Simulation summary

An inhibitor layer of trimethoxy(propyl)silane (bound by Si(nPr)(OMe)3 → SiC5H13O2* + CH3O*) on bare C54-TiSi2(001) (1.57 nm² cell) was studied in RPBE//r²SCAN+rVV10 (remark: r2SCAN+rVV10 missed its lab check on layers' densities and losses; sensitive to the site; the slab has a lower form), where its θ_sat, until sites run out or further molecules gain over 0.5 eV less than the first equals 1.3 molecules per nm².
Within optB88-vdW//r²SCAN+rVV10, an inhibitor layer of acetic acid (bound by AcOH → C2H3O2* + ½ H2) on bare Pt(111) slab (A = 1.67 nm² per cell) (remark: r2SCAN+rVV10 missed its lab check on layers' densities and losses) is found to have a θ_sat, until sites run out or further molecules gain over 0.5 eV less than the first of 7.2 molecules per nm².
An inhibitor layer of benzaldehyde (bound by benzaldehyde → C7H5O* + ½ H2) on bare Mo(110) slab (A = 1.54 nm² per cell) was studied in RPBE//r²SCAN+rVV10 (remark: r2SCAN+rVV10 missed its lab check on layers' densities and losses), where its θ_sat, until sites run out or further molecules gain over 2.0 eV less than the first equals 2.6 molecules per nm².
An inhibitor layer of butylphosphonic acid (bound by BuPO3H2 → PC4H10O3* + ½ H2) on bare Cu(111) slab (A = 1.48 nm² per cell) was studied in RPBE//r²SCAN+rVV10 (remark: r2SCAN+rVV10 missed its lab check on layers' densities and losses), where its θ_sat, until sites run out or further molecules gain over 1.0 eV less than the first equals 4.7 molecules per nm².
Within HSE06-D3(BJ)//r²SCAN+rVV10, an inhibitor layer of butyl(dimethylamino)dimethylsilane (bound by SiMe2(nBu)(NMe2) + H* → SiC6H15* + C2H7N) on amorphous HfO2 film surface with an areal OH density of 6.7/nm² (A = 1.19 nm² per cell) (remark: r2SCAN+rVV10 missed its lab check on layers' densities and losses; one patch of a glass that a learned potential made) is found to have a θ_sat, until sites run out or further molecules gain over 0.7 eV less than the first of 2.5 molecules per nm².
Within r²SCAN+rVV10, an inhibitor layer of aniline (bound by aniline → C6H6N* + ½ H2) on bare WC(0001), ending in W (0.88 nm² cell) (remark: this method missed its lab check on layers' densities and losses; another form of the layer is likelier) is found to have a θ_sat, until sites run out or further molecules gain over 2.0 eV less than the first of 3.4 molecules per nm².
An inhibitor layer of butylamine (bound by BuNH2 → C4H10N* + ½ H2) on bare Ru(0001) slab (A = 1.57 nm² per cell) was studied in rev-vdW-DF2//r²SCAN+rVV10 (remark: r2SCAN+rVV10 missed its lab check on layers' densities and losses), where its θ_sat, until sites run out or further molecules gain over 1.1 eV less than the first equals 2.5 molecules per nm².
Within r²SCAN+rVV10, an inhibitor layer of aniline (bound by aniline + OH* → C6H6N* + H2O) on Cu2O(100) with 5.6 bridging OH per 100 Å² (model for the native oxide on copper) (A = 1.43 nm² per cell) (remark: this method missed its lab check on layers' densities and losses) is found to have a θ_sat, until sites run out or further molecules gain over 0.5 eV less than the first of 4.2 molecules per nm².
Within r²SCAN+rVV10, an inhibitor layer of aniline (bound by aniline + Cl* → C6H6N* + HCl) on Cl-terminated α-cristobalite SiO2(101) (4.9 Cl/nm²) (A = 1.63 nm² per cell) (remark: this method missed its lab check on layers' densities and losses; this layer may not form) is found to have a θ_sat, until sites run out or further molecules gain over 0.5 eV less than the first of 4.9 molecules per nm².
Within rev-vdW-DF2//r²SCAN+rVV10, an inhibitor layer of HCOOH (bound by HCOOH → CHO2* + ½ H2) on bare W(110) (1.48 nm² cell) (remark: r2SCAN+rVV10 missed its lab check on layers' densities and losses; its electronic state is in doubt; the full layer is bonded otherwise than a lone molecule) is found to have a θ_sat, until sites run out or further molecules gain over 1.8 eV less than the first of 7.4 molecules per nm².
An inhibitor layer of butylamine (bound by BuNH2 + OH* → C4H10N* + H2O) on amorphous Al2O3 film surface with an areal OH density of 7.2/nm² (A = 1.11 nm² per cell) was studied in r²SCAN+rVV10 (remark: this method missed its lab check on layers' densities and losses; one patch of a glass that a learned potential made; some protons have moved; the full layer is unfavourable at 200 °C and 100 Pa; the slab has a lower form), where its θ_sat, until sites run out or further molecules gain over 0.5 eV less than the first equals 3.6 molecules per nm².
Within r²SCAN+rVV10, an inhibitor layer of pyridine (bound by pyridine + H* → C5H6N*) on amorphous TiO2 film surface with an areal OH density of 4.1/nm² (A = 1.46 nm² per cell) (remark: this method missed its lab check on layers' densities and losses; one more molecule would fit; one patch of a glass that a learned potential made) is found to have a θ_sat, until sites run out or further molecules gain over 0.5 eV less than the first of 1.4 molecules per nm².
Within optB88-vdW//r²SCAN+rVV10, an inhibitor layer of pentanenitrile (bound by BuCN → C5H8N* + ½ H2) on pristine (100) surface of TiN (A = 1.78 nm² per cell) (remark: r2SCAN+rVV10 missed its lab check on layers' densities and losses) is found to have a θ_sat, until sites run out or further molecules gain over 0.5 eV less than the first of 2.8 molecules per nm².
Within r²SCAN+rVV10, an inhibitor layer of trimethoxy(propyl)silane (bound by Si(nPr)(OMe)3 + H* → SiC5H13O2* + CH4O) on hydroxylated m-ZrO2(-111) with 4.5 bridging OH/nm² (A = 1.33 nm² per cell) (remark: this method missed its lab check on layers' densities and losses; sensitive to the site) is found to have a θ_sat, until sites run out or further molecules gain over 1.0 eV less than the first of 2.3 molecules per nm².
Within RPBE//r²SCAN+rVV10, an inhibitor layer of acetylacetone (enol) (bound by Hacac + OH* → C5H7O2* + H2O) on disordered RuO2 layer on Ru(0001), with 3.8 OH per nm² (a model of ruthenium's native oxide) (A = 1.57 nm² per cell) (remark: r2SCAN+rVV10 missed its lab check on layers' densities and losses; its electronic state is in doubt; one patch of a glass that a learned potential made; sensitive to the site) is found to have a θ_sat, until sites run out or further molecules gain over 1.2 eV less than the first of 2.5 molecules per nm².
An inhibitor layer of butylphosphonic acid (bound by BuPO3H2 → PC4H10O3* + H*) on AlN(0001) with every outermost Al atom capped, 75% by NH2 and 25% by NH3 (A = 1.00 nm² per cell) was studied in ωB97M-V//r²SCAN+rVV10 (remark: r2SCAN+rVV10 missed its lab check on layers' densities and losses; the polar slab has an unscreened field; this layer may not form), where its θ_sat, until sites run out or further molecules gain over 0.5 eV less than the first equals 4.0 molecules per nm².
Within r²SCAN+rVV10, an inhibitor layer of pyridine (bound by pyridine → C5H4N* + H*) on a-MoO3 surface (4.1 OH nm⁻²) representing the native oxide of molybdenum (A = 1.46 nm² per cell) (remark: this method missed its lab check on layers' densities and losses; its electronic state is in doubt; not fully relaxed; one more molecule would fit; one patch of a glass that a learned potential made; sensitive to the site; some protons have moved; this layer may not form) is found to have a θ_sat, until sites run out or further molecules gain over 1.0 eV less than the first of 2.0 molecules per nm².
Within optB88-vdW//r²SCAN+rVV10, an inhibitor layer of aniline (bound by aniline → C6H6N* + H*, opening a bond of the surface) on Si(100) (2×1) reconstructed surface with every dimer atom capped by one H (A = 1.18 nm² per cell) (remark: r2SCAN+rVV10 missed its lab check on layers' densities and losses; this layer may not form) is found to have a θ_sat, until sites run out or further molecules gain over 0.5 eV less than the first of 3.4 molecules per nm².
Within rev-vdW-DF2//r²SCAN+rVV10, an inhibitor layer of acetic acid (bound by AcOH + OH* → C2H3O2* + H2O) on amorphous WO3 with 4.1 OH per nm² (a model of tungsten's native oxide) (1.46 nm² cell) (remark: r2SCAN+rVV10 missed its lab check on layers' densities and losses; another form might fill its gaps; one patch of a glass that a learned potential made) is found to have a θ_sat, until sites run out or further molecules gain over 0.5 eV less than the first of 2.7 molecules per nm².
An inhibitor layer of butylamine (bound by BuNH2 → C4H11N*) on amorphous Si3N4 film surface with NH2 and NH site densities of 4.3 and 4.3 nm⁻², respectively (A = 1.16 nm² per cell) was studied in optB88-vdW//r²SCAN+rVV10 (remark: r2SCAN+rVV10 missed its lab check on layers' densities and losses; another form might fill its gaps; one patch of a glass that a learned potential made; sensitive to the site; the slab has a lower form), where its θ_sat, until sites run out or further molecules gain over 0.5 eV less than the first equals 1.7 molecules per nm².